Calculated properties

The ligand transfer F* + AlCl(CH3)2 → CH3* + AlFCl(CH3), which hands CH3 to a top Si atom (originally bonded to 3 O and 1 F) on α-cristobalite SiO2(101), θ(F) = 4.9 nm⁻² (in-plane supercell area: 1.63 nm2) was studied in r2SCAN+rVV10, where its Bader charge of the reacting Si atom in the activated complex equals 3.31 e, its Bader charge of the reacting F atom in the activated complex equals -0.92 e, its Bader charge of the reacting Al atom in the activated complex equals 2.46 e and its Bader charge of the reacting C atom in the activated complex equals -0.86 e.
The reaction [C3H4F3S]* + MoCl5 → Cl* + [C3H4F3S]MoCl4 at a full inhibitor layer of CF3C2H4SH (bound by CF3C2H4SH + NH2* → C3H4SF3* + NH3; 3.4 per nm²) on a-Si3N4 with 4.3 NH2/nm² and 4.3 NH/nm² (1.16 nm² periodic slab model) was studied in r2SCAN+rVV10 (remark: an unconfirmed saddle; one patch of a glass that a learned potential made; the slab has a lower form), where its qB(reacting Si, TS) from Bader charge analysis equals 2.97 e, its qB(reacting S, TS) from Bader charge analysis equals -0.32 e, its qB(reacting Mo, TS) from Bader charge analysis equals 2.00 e and its qB(reacting Cl, TS) from Bader charge analysis equals -0.63 e.